We ran HSE06+D3 on ZrWMoS6 (Cm) and found that its calculated band-gap energy is 0.68 eV.
We ran DFT-HSE06 on a thin (11-20)-oriented layer of MoScC$_{2}$ (~8 Å thick, indexed on the ordered crystal's axes, outermost Sc replaced by Lu) and found that its calculated band-gap energy is 0.00 eV.
We ran DFT-r2SCAN on PdAsS (P2$_{1}$3, no. 198) and found that its calculated band-gap energy is 0.00 eV.
We ran r2SCAN-L on CdCu$_{2}$SiS$_{3}$Se(010) surface (Cm, no. 8) (15.5 Å thin film) and found that its calculated band-gap energy is 1.33 eV.